First-principles data

At the revPBE+D3(BJ) level, a freestanding sheet of trigonal In2SeS (P-3m1, trigonal) (number of layers: 1) (remark: doubtful) shows an E_vac − E_VBM of 6.02 eV. At the PET-OMAD-S+D3(BJ) (machine-learned potential) level, a beta-gallium(III) selenide(010) slab (Cc, monoclinic) (18.0 Å thick film) shows a surface energy σ of 0.63 J m-2.